When BAl3P3As (P3m1) is calculated with r²SCAN, the hole eff. mass (directional harmonic avg.) is 0.351 m_e.